First-principles data

With r2SCAN, we obtain for Si in the symmetric tilt Σ3(111)/[1-10] GB of fcc Ir (solute coverage of one atom per 0.77 nm²) (remark: not checked against measurements) a solute segregation energy at the as-cleaved fracture surface, no redistribution to more stable sites, relative to a substitutional site in bulk Ir (negative means attraction to the surface) of -0.73 eV.